- ordered Hg0.5Zn0.5Se (P3m1, trigonal): Stillinger-Weber (force field) bulk modulus 59 GPa